Simulation summary

Q: What does r2SCAN+rVV10 give for Au(111) on GeO2(100) (rutile structure) (remark: this method failed a lab check: a work of adhesion's change between two substrates)?
A: The interfacial cleavage energy is 0.490 J m-2, the adhesion work (no more than twice the surface energy of the metal) is 0.490 J m-2 and the contact angle (CA) is 127 degrees.

Task: estimate the r2SCAN+rVV10 result for the rutile-structured silica(100)–copper(111) interface.
Answer: equilibrium interface separation deq 2.63 angstrom

Task: estimate the a dielectric-dependent hybrid with spin–orbit coupling result for the NaTa0.25Nb0.75O3/SrTi0.75Ge0.25O3 heterojunction grown on KTa0.5Nb0.5O3(001) (remark: this method failed a lab check: barrier for electrons).
Answer: conduction band step from NaTa0.25Nb0.75O3 to SrTi0.75Ge0.25O3 0.428 eV

Q: What does HSE give for La2O2Te (space group #139)?
A: The calculated band gap is 2.78 eV.

Task: estimate the r2SCAN+rVV10 result for Fm-3m Cu(100) on I-42d CaGeN2(001), fit 2 (remark: this method failed a lab check: work of separation).
Answer: work of separation (WoS) 2.10 J m-2

Q: What does r2SCAN+rVV10 with HSE06 band edges give for cubic silver chloride (100) on cubic K2Pt(110), coincidence cell 3?
A: The valence band step from K2Pt to AgCl is -1.18 eV and the conduction band step from K2Pt to AgCl is -0.642 eV.

Task: estimate the r2SCAN+rVV10 result for cubic scandium dodecaboride (100)/monoclinic tantalum oxynitride (100) (remark: this method failed a lab check: work of separation).
Answer: work of separation (WoS) 2.20 J m-2

Task: estimate the r2SCAN+rVV10 result for orthorhombic YCuS2(001)/cubic gallium arsenide (111)A, coincidence cell 3.
Answer: work of separation (WoS) 0.576 J m-2, shortest interatomic distance across the interface 2.33 angstrom and interface dipole -0.259 eV

Q: What does r2SCAN+rVV10 give for cubic aluminum(100)/orthorhombic nickel diantimonide (101)?
A: The work of separation (WoS) is 1.39 J m-2, the shortest interatomic distance across the interface is 2.48 angstrom and the Φ(Al) − Φ(NiSb2) is -0.298 eV.

Q: What does HSE06 with spin–orbit coupling give for the In0.875Al0.125P0.875Sb0.125/InAs0.8125Sb0.1875 heterojunction grown on InAs(001)?
A: The conduction band step from In0.875Al0.125P0.875Sb0.125 to InAs0.8125Sb0.1875 is -0.469 eV, the valence band step from InAs0.8125Sb0.1875 to In0.875Al0.125P0.875Sb0.125 is -0.307 eV, the calculated energy gap of In0.875Al0.125P0.875Sb0.125 is 0.889 eV and the calculated energy gap of InAs0.8125Sb0.1875 is 0.112 eV.

Task: estimate the r2SCAN+rVV10 result for hexagonal Mo2GaC(0001)/cubic lanthanum aluminate (110).
Answer: shortest interatomic distance across the interface 2.03 angstrom and interface dipole 1.57 eV

Q: What does r2SCAN+rVV10 with HSE06 band edges give for rhombohedral RbHoO2(0001) on orthorhombic germanium selenide (100) (remark: 4f levels left out)?
A: The valence band step from GeSe to RbHoO2 is 0.331 eV and the conduction band step from GeSe to RbHoO2 is 4.06 eV.